Q: What does GGA-PBEsol give for Co1 Fe1 Ni1 Pd1 in #47?
A: The average DOS within approximately ±0.2 eV of the Fermi level is 0.744 states/eV per atom, the spin polarization near E_F is -58.17 % and the maximum local spin moment is 2.851 μ_B.

Task: estimate the PBE+D3(BJ) result for Mo1 Re1 S2 Te2 in #156.
Answer: formation energy from the elements -0.34 eV/atom

Task: estimate the r²SCAN+rVV10 result for Mo4 S5 Se3 in #6.
Answer: calculated VBM–CBM gap 0.80 eV

Task: estimate the r²SCAN result for Nb2 Ru5 Ta2 Ti1 in #123 (-1.5% (001) biaxial strain).
Answer: average DOS within approximately ±0.2 eV of the Fermi level 0.787 states/eV per atom, strain-induced change in total energy 8.871 meV atom⁻¹ and average in-plane stress (tensile positive) -6.147 GPa

Q: What does rev-vdW-DF2 give for O2 Sn1 Zn1 in #36 (under 1 GPa)?
A: The volume is 13.6 A^3/atom.

Task: estimate the LAK result for O5 V1 W1 in #31.
Answer: maximum local spin moment 0.946 μ_B

Task: estimate the PET-MAD-S 1.6 (machine-learned potential) result for LaAgGa3 in I-4m2.
Answer: second-order elastic constant C44 43.72 GPa, isotropic Poisson ratio (VRH) 0.288, longitudinal wave velocity of the polycrystalline aggregate 4.094 km s⁻¹, shear sound speed (polycrystalline) 2.232 km s⁻¹ and Debye characteristic temperature from elastic data 271.9 K

Task: estimate the HSE06@PBE result for Al1 B1 N2 in #156.
Answer: calculated VBM–CBM gap 5.54 eV

Q: What does WC give for ZrN in P63/mmc (-1.5% biaxial strain in the (0001) plane) (remark: without LO-TO splitting)?
A: The highest phonon wavenumber at q = 0 (without LO–TO splitting) is 643 1/cm.

Task: estimate the WC result for Al3 As1 Sb2 in #119.
Answer: harmonic average of the effective mass of holes over crystal directions 0.183 m_e

Q: What does GGA-PBEsol give for SnHfS3 in Pnma (-3% uniaxial strain along [010])?
A: The strain-induced change in total energy is 7.012 meV atom⁻¹ and the tension-positive uniaxial stress is -3.253 GPa.

Q: What does GGA-PBE give for O5 Sn1 W1 in #6?
A: The cell parameter a is 3.823 Å, the unit-cell parameter b is 3.793 Å, the lattice parameter c is 6.825 Å, the theoretical density is 6.488 g/cc, the mean NN distance is 1.900 Å and the β (conventional cell) is 98.46 degrees.